With DFT (r2SCAN), we obtain for the strontium copper gold phosphide Sr2CuAuP2 in P-6m2, no. 187 a volume of 22.0 A^3/atom.